NbVN2 [P-6, No. 174], -1.5% equibiaxial strain in (0001) by DFT (PBEsol) => electronic density of states near the Fermi level (within about 0.4 eV) 0.159 states/eV per atom, elastic strain energy 10.76 meV atom⁻¹, average in-plane stress (σ_xx + σ_yy)/2 (tensile > 0) -12.39 GPa
NbW2MoS8 [P3m1, No. 156] by PBE+D3(BJ) => electronic density of states near the Fermi level (within about 0.4 eV) 0.189 states/eV per atom
Pd3Ni5Si8 [Pm, No. 6], +1.5% equibiaxial strain in (010) by PW91 => electronic density of states near the Fermi level (within about 0.4 eV) 0.310 states/eV per atom
ordered WS0.75Te1.25 [Pm, No. 6], +2% [010] uniaxial strain by rev-vdW-DF2 => electronic density of states near the Fermi level (within about 0.4 eV) 0.282 states/eV per atom, elastic strain energy 4.044 meV atom⁻¹, longitudinal stress in uniaxial tension (+) or compression (−) 2.609 GPa
ordered MoTiS3.5Se0.5 [P3m1, No. 156] by PBE+D3(BJ) => electronic density of states near the Fermi level (within about 0.4 eV) 0.263 states/eV per atom
Sn4S2Se3Te3 [P3m1], on the lattice of Pt4S2Se3Te3 by PBE+D3(BJ) (remark: doubtful: it relaxed to a cell whose proportions differ from the given one's by over 8%) => electronic density of states near the Fermi level (within about 0.4 eV) 0.347 states/eV per atom
ordered ThPSe0.5S0.5 [P21/m, No. 11], under 3 GPa by r2SCAN meta-GGA => electronic density of states near the Fermi level (within about 0.4 eV) 0.234 states/eV per atom
MgFe3Se4 [P-4m2, No. 115], in the ferromagnetic phase by r2SCAN meta-GGA => electronic density of states near the Fermi level (within about 0.4 eV) 0.725 states/eV per atom, spin polarization ratio near the Fermi energy -43.29 %, maximum atom-resolved spin moment 3.331 μB
Sc2Pt3Si2 [Pbam, No. 55], +2.25% equibiaxial strain in (010) by PW91 => electronic density of states near the Fermi level (within about 0.4 eV) 0.281 states/eV per atom
AlB2P3 [P3m1, No. 156] by vdW-DF-cx (remark: doubtful: the average over energy may be far from the value at the Fermi level itself, and can even change the other way) => electronic density of states near the Fermi level (within about 0.4 eV) 0.205 states/eV per atom
MnS2 [Fd-3m], spins ferromagnetic by r2SCAN+rVV10 => electronic density of states near the Fermi level (within about 0.4 eV) 0.171 states/eV per atom, spin polarization ratio near the Fermi energy 13.83 %, maximum atom-resolved spin moment 3.048 μB; vs measured: MnS2 (pyrite, Pa-3): ordered moment = 5 μB (for Mn)
Li6Pb5Al [P3m1] by DFT (PBE) => electronic density of states near the Fermi level (within about 0.4 eV) 0.329 states/eV per atom
TiZrMo4N6 [P3m1] by DFT (PBE) => electronic density of states near the Fermi level (within about 0.4 eV) 0.414 states/eV per atom
ReMoN2O2 [Pc, No. 7], under 6 GPa by DFT-LDA => electronic density of states near the Fermi level (within about 0.4 eV) 0.304 states/eV per atom
L12 Fe3Ga [Pm-3m], spins alternating (111) planes by vdW-DF2 => electronic density of states near the Fermi level (within about 0.4 eV) 1.080 states/eV per atom, maximum atom-resolved spin moment 1.794 μB; vs measured: Fe3Ga (Fm-3m): ordered moment = 2.18 μB (for Fe, 298 K, site D)
ScMn4Al8 [I4/mmm], +1% uniaxial strain along [100] by DFT (PBEsol) => electronic density of states near the Fermi level (within about 0.4 eV) 0.658 states/eV per atom, elastic strain energy 1.115 meV atom⁻¹, longitudinal stress in uniaxial tension (+) or compression (−) 2.696 GPa
Nb2SSe3 [P-6m2] by RPBE (remark: doubtful) => electronic density of states near the Fermi level (within about 0.4 eV) 0.712 states/eV per atom
Li2CaSi [Pm-3m] by DFT (PBEsol) => electronic density of states near the Fermi level (within about 0.4 eV) 0.451 states/eV per atom
TaMo2ReS8 [Pmm2, No. 25] by rev-vdW-DF2 => electronic density of states near the Fermi level (within about 0.4 eV) 0.415 states/eV per atom
W3ReS8 [P-6m2, No. 187] by optB86b-vdW => electronic density of states near the Fermi level (within about 0.4 eV) 0.248 states/eV per atom
Hf2ZrTaO8 [Pmm2, No. 25] by DFT (PBEsol) (remark: doubtful) => electronic density of states near the Fermi level (within about 0.4 eV) 0.294 states/eV per atom
ordered VWS0.5Se3.5 [P3m1, No. 156] by DFT (PBE) => electronic density of states near the Fermi level (within about 0.4 eV) 0.250 states/eV per atom, spin polarization ratio near the Fermi energy -18.63 %, maximum atom-resolved spin moment 1.072 μB
Ag7CuNi4Sn4 [Pm, No. 6] by DFT-LDA => electronic density of states near the Fermi level (within about 0.4 eV) 0.446 states/eV per atom
NbWV2Se8 [P3m1, No. 156], under 6 GPa by DFT (PBE) => electronic density of states near the Fermi level (within about 0.4 eV) 0.487 states/eV per atom, spin polarization ratio near the Fermi energy -10.42 %, maximum atom-resolved spin moment 0.607 μB